Calculated properties

Task: estimate the r2SCAN+rVV10+SOC result for a neutral Zr vacancy (VZr) in ZrTiCu2Si4 (P4mm, #99) (32-atom cell).
Answer: density of states within about 0.4 eV of the Fermi level 0.389 states/eV per atom

Q: What does r2SCAN+SOC give for Zn substituting for vanadium (Zn(V)) in tetragonal VIr (1 in 16)?
A: The density of states within about 0.4 eV of the Fermi level is 1.020 states/eV per atom.

Q: What does HSE06 give for a (10-10)-oriented surface of TaMo5 (P-3m1, #164) (3.9 Å film)?
A: The work function is 4.1 eV.

Task: estimate the PBEsol result for a (10-10)-oriented surface of Bi2SbTe (R-3m, #166) (6.6 Å film).
Answer: mean distance to the nearest neighbour 2.997 Å, distance between the film's outermost nuclei 5.902 Å and shortest distance between two atoms 2.881 Å

Q: What does PBEsol give for Ta2Mo3 (R-3m)?
A: The bulk modulus is 253 GPa.

Q: What does BEEF-vdW give for Mn substituting for Cu (8-fold site) in CuFeSb (R3m) (1 in 8)?
A: The density of states within about 0.4 eV of the Fermi level is 0.604 states/eV per atom, the spin polarisation near the Fermi level is -17.75 %, the net spin moment of the cell is 20.39 μB and the largest spin moment on one atom is 3.062 μB.

Task: estimate the PBEsol result for a (001) thin film of TaPt2 (about 8 Å thick ({11-20} on the underlying hexagonal axes), with Al for the outermost Ta).
Answer: density of states within about 0.2 eV of the Fermi level 0.599 states/eV per atom

Task: estimate the HSE06 result for the (001) surface of BaPt4In6 (I-42m) (14.9 Å film).
Answer: work function 3.9 eV

Q: What does PBEsol give for a (100)-oriented surface of CaCo2BP (I4mm, #107) (3.6 Å film)?
A: The density of states within about 0.2 eV of the Fermi level is 1.092 states/eV per atom.

Task: estimate the r2SCAN+rVV10 result for a sheet of PbMn2I6 (C2/m) (2 layers).
Answer: electron affinity 3.7 eV

Task: estimate the r2SCAN result for Y5Al3C4 (P4/mbm).
Answer: density of states within about 0.4 eV of the Fermi level 0.282 states/eV per atom

Q: What does r2SCAN give for Hf3ZrIn3 (P6_3/m, #176)?
A: The lattice constant a is 8.405 Å and the lattice constant c is 5.031 Å.

Q: What does DD-r2SCANH give for S substituting for O (SO) (site 7 of 8) in AgNb3O8 (Cm, #8) (1 in 24)?
A: The theoretical widest gap near the Fermi level is 3.656 eV and the theoretical gap between filled and empty levels is 3.656 eV.

Q: What does HSE06 give for Fe substituting for W (FeW) (6-fold site) in NbWS3Te (Pmm2, #25) (25% Fe)?
A: The density of states within about 0.4 eV of the Fermi level is 0.235 states/eV per atom.

Q: What does r2SCAN+rVV10 give for V substituting for Sn in NiAs-type PtSn (P63/mmc) (1 in 16) (remark: doubtful: the run may have ended in a false, metastable or unconverged electronic or spin state)?
A: The density of states within about 0.4 eV of the Fermi level is 0.402 states/eV per atom, the spin polarisation near the Fermi level is 14.28 %, the net spin moment of the cell is 2.337 μB and the largest spin moment on one atom is 2.182 μB.

Q: What does vdW-DF2 give for MoRu4Ni3 (Pmm2, #25)?
A: The density of states within about 0.4 eV of the Fermi level is 1.387 states/eV per atom.

Q: What does PBEsol give for H8CdCuO4Cl4 (P-1, #2)?
A: The largest spin moment on one atom is 0.581 μB.

Task: estimate the rev-vdW-DF2 result for a (001) thin film of BaCuSe2 (about 9 Å thick (on the ordered crystal's own axes), with Te for the outermost Se).
Answer: work function 5.3 eV

Q: What does PBEsol give for HfCuZn (P-6m2, #187)?
A: The volume is 15 Å³/atom.

Task: estimate the HSE06 result for a (100)-oriented surface of GeSiCSn (Pmm2, #25) (9.0 Å film) (remark: doubtful: it includes the strain energy of another functional's geometry).
Answer: surface energy 0.9 J/m2

Q: What does r2SCAN+SOC give for a neutral Rh interstitial (Rh(i)) in Lu4Rh7Ge6 (Im-3m, #229) (34-atom cell)?
A: The density of states within about 0.4 eV of the Fermi level is 0.408 states/eV per atom.

Task: estimate the PET-OMat-S (machine-learned potential) result for Mo2Mn3Co (R-3m, #166).
Answer: shear modulus (Hill average) 107.5 GPa, Young's modulus (Hill average) 281.6 GPa, elastic constant C11 385.4 GPa, elastic constant C12 168.0 GPa, elastic constant C13 174.2 GPa and elastic constant C33 417.6 GPa

Task: estimate the r2SCAN result for a neutral Pt vacancy (VPt) (6-fold site) in Ba3Pt7Sn2 (C2/m, #12) (36-atom cell).
Answer: density of states within about 0.4 eV of the Fermi level 0.405 states/eV per atom

Q: What does PBEsol give for CoAlF6 (R-3, #148)?
A: The magnetic moment is 0.5 μB/atom.

Task: estimate the PBEsol+D3(BJ) result for a (100)-oriented surface of CrB-type YGe (4.2 Å film).
Answer: surface energy 2.0 J/m2

Task: estimate the HSE06 result for CsAuC2 (P4/mmm, #123).
Answer: volume 31 Å³/atom

Q: What does r2SCAN+SOC give for CaAg3In (I4mm, #107)?
A: The density of states within about 0.2 eV of the Fermi level is 0.397 states/eV per atom.

Q: What does PBEsol give for Y3GeTe2 (P-3m1, #164)?
A: The lowest optical phonon at the zone centre (negative if imaginary) is 79.90 cm⁻¹.

Q: What does HSEsol give for a (11-20)-oriented surface of CoNi3 (P-6m2, #187) (4.9 Å film)?
A: The theoretical band gap is 0.0 eV.

Q: What does HSE12s give for a (101)-oriented surface of Ti5AlPb2 (I4/mcm, #140) (11.6 Å film)?
A: The work function is 3.8 eV.

Task: estimate the HSE06 result for Hf substituting for Sc (site 3 of 3) in Y2Sc3In2N7 (R3m) (1 in 9) (remark: doubtful: it includes the strain energy of another functional's geometry).
Answer: substitution energy 0.1 eV

Task: estimate the rMS-RPBEl result for a neutral Zr vacancy (VZr) (8-fold site) in Zr5ZnSb3 (P6_3/mcm, #193) (36-atom cell, from the pure elements) (remark: doubtful: it includes the strain energy of another functional's geometry).
Answer: formation energy 2.0 eV